First-principles data

| compound | space group | case | theory | remark | result | measured |
|---|---|---|---|---|---|---|
| Pd₄Cu | I4/m, no. 87 | - | r2SCAN | - | density 11.33 g/cm³; cohesive energy 4.09 eV/atom; states at Fermi level 0.966 per eV per atom | - |
| Cu₂CdIn₂Se₅(1 0 0) surface | Cm, no. 8 | - | r2SCAN+rVV10 | - | surface energy 0.65 J/m2 | - |
| Zr₄SiC₂(0 2 3) surface | Cmcm, no. 63 | - | r2SCAN | - | surface energy 2.01 J/m2 | - |
| α-tin(II) sulfide | Pnma, no. 62 | - | the study of doping limits (r2SCAN+rVV10, against HSE06's band edges) | - | n-type doping limit below the conduction-band bottom 0.08 eV; p-type doping limit above the valence-band top -0.44 eV; lower doping limit -0.44 eV | - |
| ErFe₃Ge₂ | P6/mmm, no. 191 | - | r2SCAN | 4f moments left out | largest atomic moment 2.48 μB; magnetisation 0.00 T; size of the spin polarisation at Fermi level 0.00 %; lead of parallel spins over the best other order -73 meV per magnetic atom | - |
| Zr₆Rh₇Ga₁₆(2 1 0) surface | Fm3̄m, no. 225 | - | PBEsol | - | surface energy 1.73 J/m2 | - |
| InNbTeO₅(TeO₃) | Pca2₁, no. 29 | - | r2SCAN | with most of the surface rearranged | mean surface energy of the equilibrium shape 0.87 J/m² | - |
| ZrTi₂Ga₅(1 0 1) surface | I4/mmm, no. 139 | - | r2SCAN | - | work function 4.29 eV | - |
| Gd₂ZrO₅ | Cmcm, no. 63 | interstitial Na atom | r2SCAN | - | volume that one added Na atom takes up 4.4 Å³; change of the cell's net moment with one Na atom added 0.00 μB | - |
| BaPt2Al | P63/mmc | - | r2SCAN | - | energy of formation -0.95 eV/atom | - |
| W₃MoS₈ | P6̄m2, no. 187 | - | r2SCAN+D4 | - | net moment 0.00 μB/atom | - |
| Sc₂Si₃O₉ | P6₃/mcm, no. 193 | - | r2SCAN | - | volume 12.0 Å³/atom | - |
| LiBa₂ScO₄ | P4/mmm, no. 123 | - | r2SCAN | - | density 4.77 g/cm³; cohesive energy 5.54 eV/atom | - |
| SrZn₂As₂ | P3̄m1, no. 164 | - | HSE06 | - | energy of formation -0.79 eV/atom | - |
| HfNbB₂(1 1 3) surface | Amm2, no. 38 | - | r2SCAN+rVV10 | - | surface energy 3.41 J/m2 | - |
| Hf₃C₂O | P3̄m1, no. 164 | - | r2SCAN | - | net moment 0.00 μB/atom | - |
| Ca3Bi2O | Pbam | - | r2SCAN | - | bulk modulus 39 GPa | - |
| La₃WO₇ | P2₁/m, no. 11 | - | r2SCAN+U | - | density 7.24 g/cm³; energy above competing phases 10 meV/atom | - |
| BaSc₂F₈ | C2/m, no. 12 | - | r2SCAN | - | bulk modulus 110 GPa | - |
| Hf₃Co₂In₃ | Cmcm, no. 63 | - | r2SCAN | - | shear modulus 28 GPa; Young's modulus 78 GPa | - |
| Pr₃Mo₂N₆ | I4/mmm, no. 139 | - | r2SCAN | - | volume 14.3 Å³/atom | - |
| calcium monoaluminate (CaAl₂O₄) | P2₁/c, no. 14 | - | r2SCAN | - | energy of formation -3.33 eV/atom | formation enthalpy -2326.3 kJ/mol (298.15 K) |
| Pt₃Ge | C2/m, no. 12 | - | r2SCAN | - | density 17.77 g/cm³; energy above competing phases 3 meV/atom; cohesive energy 5.55 eV/atom; states at Fermi level 0.18 per eV per atom | - |
| chalcopyrite MgSnAs₂(1 1 0) surface | I4̄2d, no. 122 | - | r2SCAN | on (110), C next to Sn, H to As | barrier to splitting adsorbed CH4 in r2SCAN 1.65 eV; barrier to splitting gaseous CH4 in r2SCAN 1.506 eV; energy of CH4's fragments side by side in r2SCAN -0.18 eV; transition-state energy for splitting CH4 in r2SCAN 1.51 eV | - |